crystal  case  functional  calculated minimum vertical band gap [eV]
Mo3 S5 Se1  freestanding sheet  HSE06  2.314
Ba1 O4 Sn3  freestanding sheet  BLYP+SOC  1.722